Calculated properties

amorphous HfO2 with 6.7 OH per nm², reaction CHO2* + H2O → HCOOH + OH* at a full inhibitor layer of HCOOH (bound by HCOOH + OH* → CHO2* + H2O; 6.7 per nm²), 1.19 nm² cell, gas at 10 Pa | transition-state theory on ωB97M-V//r2SCAN+rVV10 (remark: r2SCAN+rVV10 missed its lab check on layers' densities and losses; one patch of a glass that a learned potential made; with estimated vibrations) | Arrhenius desorption energy E_des of the gaseous product, T = 250 °C 0.82 eV | decadic logarithm of the rate constant for release of the gaseous product from the surface in s⁻¹ at 250 °C 10.7
a-Si3N4 with 4.3 F/nm² and 4.3 NH/nm², reaction N-H* + Hf(OtBu)4 → N-Hf(OtBu)3* + tBuOH (Hf(OtBu)4 = tetrakis(tert-butoxo)hafnium), 1.16 nm² cell, gas at 10 Pa | transition-state theory on optB88-vdW//r2SCAN+rVV10 (remark: not checked against measurements; its edge-sharing tetrahedra may be unusually reactive; one patch of a glass that a learned potential made; the slab has a lower form) | Arrhenius desorption energy E_des of the gaseous product, T = 250 °C 0.83 eV | decadic logarithm of the rate constant for release of the gaseous product from the surface in s⁻¹ at 250 °C 9.9